exchange reaction SiF4(g) + Si2H6(g) → SiHF3(g) + SiH3SiH2F(g) by ωB97X-D3(BJ) → Si-F distance (reacting bond in the first reactant) 1.57 Å, Si-F Mayer bond order (reacting bond in the first reactant) 1.20, Hirshfeld charge on the Si in the first reactant 0.69 e, Si-H distance (reacting bond in the second reactant) 1.49 Å, Si-H Mayer bond order (reacting bond in the second reactant) 0.95, Hirshfeld charge on the Si at the reaction site in the second reactant 0.2 e
second transition state in the aqueous cleavage of the Si-F bond of Si(OH)3-F by water (helped by H3PO4), 3 further explicit waters, etchant at 1 mol/L, associative path; at this point: H transfer by B3LYP-D4/C-PCM → Si-F distance (bond to the leaving group) 1.705 Å, magnitude of the imaginary frequency 556 cm-1
transition structure for formation of SiF3CH2CH3 and Al(C2H5)2F via gas-phase ligand exchange of SiF4 with Al(C2H5)3, singlet path by ωB97X-D3(BJ) → Si-F distance (breaking bond) 1.66 Å, Si-F Mayer bond order (breaking bond) 0.85, Al-C distance (breaking bond) 2.04 Å, Al-C Mayer bond order (breaking bond) 0.73, Si-C distance (forming bond) 2.42 Å, Si-C Mayer bond order (forming bond) 0.41
gaseous SiF3(NHtBu) by PBE0-D3(BJ) → Si-F distance (centre to ligand) 1.578 Å, Si-N distance (centre to ligand) 1.670 Å, intrinsic atomic orbital charge on the central Si 1.98 e, Bader charge on the central Si 3.29 e
pre-reaction complex of the gas-phase ligand exchange NbF5 + SiH2Cl2 → NbClF4 + SiH2ClF, singlet by ωB97X-D3(BJ) → Si-F distance (bond that the reaction forms) 2.84 Å, Si-F Mayer bond order (bond that the reaction forms) 0.03
the reactant complex of the gas-phase reaction MoOF4 + Si(OH)(OSiH3)3 → MoO(OH)F3 + SiF(OSiH3)3, singlet; second reactant: a molecular model of a lone silanol; surface modeled: silica by ωB97X-D3(BJ) → Si-F distance (bond that the reaction forms) 3.03 Å, Si-F Mayer bond order (bond that the reaction forms) 0.00
the reactant complex of the gas-phase ligand exchange SiF4 + AlCl3 → SiClF3 + AlCl2F, singlet by ωB97X-D3(BJ) → Si-F distance (bond that the reaction breaks) 1.62 Å, Si-F Mayer bond order (bond that the reaction breaks) 0.95, Al-Cl distance (bond that the reaction breaks) 2.10 Å, Al-Cl Mayer bond order (bond that the reaction breaks) 1.15, Si-Cl distance (bond that the reaction forms) 3.38 Å, Si-Cl Mayer bond order (bond that the reaction forms) 0.07
transition structure for formation of MoHF5 and SiH3SiH2F via gas-phase ligand exchange of MoF6 with Si2H6, singlet path by ωB97X-D3(BJ) → Si-F distance (forming bond) 2.00 Å, Si-F Mayer bond order (forming bond) 0.39
the transition state of the gas-phase silylation TiF4 + Si2Cl6 → Ti(SiCl3)F3 + SiCl3F, singlet path by ωB97X-D3(BJ) → Si-F distance (forming bond) 1.71 Å, Si-F Mayer bond order (forming bond) 0.76
gaseous SiF(OEt), name: ethoxofluorosilicon by ωB97X-D3(BJ) → Si-F distance 1.629 Å, Si-O distance 1.629 Å, F-Si-O angle 102 degrees
gas-phase TS connecting the reactants WF6 and cyclo[OSiH2OSiH2] with the product W(OSiH2OSiH2F)F5, singlet path; second reactant: a molecular model of a siloxane ring of two Si; surface modeled: silica by ωB97X-D3(BJ) → Si-F distance (forming bond) 1.81 Å, Si-F Mayer bond order (forming bond) 0.61
pre-reactive complex in the gas-phase reaction of MoOF4 with Si(CH3)(OSiH3)3 to give MoO(CH3)F3 and SiF(OSiH3)3, singlet; second reactant: a molecular model of a methyl; surface modeled: a low-k organosilicate by ωB97X-D3(BJ) → Si-F distance (bond that the reaction forms) 3.05 Å, Si-F Mayer bond order (bond that the reaction forms) 0.00
transition structure for formation of WClF5 and SiCl3F via gas-phase ligand exchange of WF6 with SiCl4, singlet path by ωB97X-D3(BJ) → Si-F distance (forming bond) 1.77 Å, Si-F Mayer bond order (forming bond) 0.68
pre-reactive complex in the gas-phase reaction of MoOF4 with Si(NH2)(OSiH3)3 to give MoO(NH2)F3 and SiF(OSiH3)3, singlet; second reactant: a molecular model of an amino group on oxide; surface modeled: silicon oxynitride by ωB97X-D3(BJ) → Si-F distance (bond that the reaction forms) 2.98 Å, Si-F Mayer bond order (bond that the reaction forms) 0.03
the transition state of the gas-phase ligand exchange MoO2F2 + Si2H6 → MoH(O)2F + SiH3SiH2F, singlet path by ωB97X-D3(BJ) → Si-F distance (forming bond) 1.84 Å, Si-F Mayer bond order (forming bond) 0.56
gas-phase TS connecting the reactants MoOF4 and Si(CH3)(OSiH3)3 with the products MoO(CH3)F3 and SiF(OSiH3)3, singlet path; second reactant: a molecular model of a methyl; surface modeled: a low-k organosilicate by ωB97X-V (remark: another of the model's groups binds in the highest saddle, which may lie too low) → Si-F distance (forming bond) 1.81 Å, Si-F Mayer bond order (forming bond) 0.61
pre-reaction complex of the gas-phase ligand exchange WOF4 + SiH2Cl2 → WOClF3 + SiH2ClF, singlet by ωB97X-D3(BJ) → Si-F distance (bond that the reaction forms) 2.91 Å, Si-F Mayer bond order (bond that the reaction forms) 0.03
product adduct in the gas-phase ligand-exchange reaction of TaF5 with Si2H6 to give TaHF4 and SiH3SiH2F, singlet by ωB97X-D3(BJ) → Si-F distance (bond that the reaction forms) 1.67 Å, Si-F Mayer bond order (bond that the reaction forms) 0.82
gaseous SiF2BrI⁺, doublet, cation of: bromodifluoroiodosilane by ωB97X-D3(BJ) → Si-F distance (center to ligand) 1.552 Å, Si-Br distance 2.160 Å, Si-I distance 2.455 Å, Br-Si-F angle 116 degrees, Br-Si-I angle 89 degrees, F-Si-F angle 113 degrees
gaseous SiF3(OSiMe3), name: trifluoro(trimethylsiloxy)silane by ωB97X-D3(BJ) → Si-F distance (center to ligand) 1.581 Å, Si-O distance (center to ligand) 1.586 Å, smallest F-Si-F angle (at the central atom) 107 degrees, largest F-Si-F angle (at the central atom) 108 degrees, smallest F-Si-O angle (at the central atom) 110 degrees, largest F-Si-O angle (at the central atom) 112 degrees
gaseous SiFClI, name: chlorofluoroiodosilyl radical by ωB97X-D3(BJ) → Si-F distance 1.596 Å, Si-Cl distance 2.041 Å, Si-I distance 2.414 Å, Cl-Si-F angle 107 degrees, Cl-Si-I angle 111 degrees, F-Si-I angle 109 degrees
exchange reaction MoOF4(g) + Si2H6(g) → MoH(O)F3(g) + SiH3SiH2F(g) by ωB97X-D3(BJ) → Si-F distance (new bond in the second product) 1.61 Å, Si-F Mayer bond order (new bond in the second product) 1.06, Hirshfeld charge on the Si at the reaction site in the second product 0.33 e
protonolysis reaction SiF4(g) + N2H4(g) → SiF3NHNH2(g) + HF(g) by ωB97X-D3(BJ) → Si-F distance (reacting bond in the first reactant) 1.57 Å, Si-F Mayer bond order (reacting bond in the first reactant) 1.20, Hirshfeld charge on the Si in the first reactant 0.69 e, H-N distance (reacting bond in the second reactant) 1.02 Å, H-N Mayer bond order (reacting bond in the second reactant) 0.99
second transition state in the aqueous cleavage of the Si-F bond of SiH3-F by water, 3 further explicit waters, in pure water, associative path; at this point: 2 H transfers by B3LYP-D4/C-PCM → Si-F distance (bond to the leaving group) 1.767 Å, magnitude of the imaginary frequency 328 cm-1